1. Lu2ZrO5 (space group No. 15): DFT-HSE06 ρ_calc 7.879 g/cm^3, average nearest-neighbor distance 2.103 Å, lattice parameter a 11.45 Å, cell parameter along the b axis 5.474 Å, length of lattice vector c 7.594 Å, ∠(a, c) of the conventional cell 112.6 degrees
2. K2NaIrH6 (space group No. 225), (110)-plane biaxial strain: -1.6%: DFT (LDA) strain energy 1.835 meV per atom, mean in-plane stress (negative in compression) -1.382 GPa
3. Ag2Ga2S3Te (space group C2), +3% biaxial strain in the (001) plane: DFT-PBEsol calculated Eg 0.53 eV
4. PdNi2AgIn2 (space group No. 65): DFT-PBEsol mean density of states in a window of roughly ±0.2 eV centred on EF 0.612 states/eV per atom, modulus of rigidity (Hill average) 41.89 GPa, polycrystalline Young's modulus (Hill) 112.2 GPa, polycrystalline Poisson's ratio ν (Hill average) 0.339, polycrystalline P-wave velocity 4.394 km/s, S-wave velocity of the polycrystalline material 2.170 km/s
5. WIr2 (space group No. 63): DFT-HSE06 (remark: doubtful: it includes the strain energy of another functional's geometry) enthalpy of formation -0.34 eV/atom
6. Ag2PbO2 (space group C2/c), +1.2% biaxial strain in the (010) plane: r2SCAN+rVV10 strain energy 1.421 meV per atom, mean in-plane stress (negative in compression) 1.103 GPa
7. MnZn2CoSe4 (space group No. 111): PBEsol+SOC mean density of states in a window of roughly ±0.2 eV centred on EF 0.685 states/eV per atom, largest single-site spin moment (m_max) 3.996 μ_B, largest single-atom μ_orb (magnitude) 0.229 μ_B
8. TiAg (space group No. 51), (010)-plane biaxial strain: -1.2%: DFT-PBEsol mean density of states in a window of roughly ±0.2 eV centred on EF 1.098 states/eV per atom, Fermi velocity averaged over the Fermi surface 3.008 10⁵ m/s, spin polarization near EF -3.54 %, largest single-site spin moment (m_max) 0.479 μ_B, strain energy 2.015 meV per atom, mean in-plane stress (negative in compression) -1.666 GPa
9. Co3PdMn4 (space group No. 229): DFT-r2SCAN V/N 12.5 Å³ per atom
10. alpha-Ti (space group P63/mmc), +2.4% biaxial strain in the (10-10) plane: TM mean density of states in a window of roughly ±0.2 eV centred on EF 1.137 states/eV per atom, Fermi velocity averaged over the Fermi surface 2.687 10⁵ m/s, strain energy 10.67 meV per atom, mean in-plane stress (negative in compression) 4.614 GPa
11. Hf2MnRu (space group No. 225): PBEsol+DMFT calculated Eg 0.00 eV
12. K2SnCl2I4 (space group C2/m): GW (G0W0@PBEsol) calculated minimum direct energy gap 2.268 eV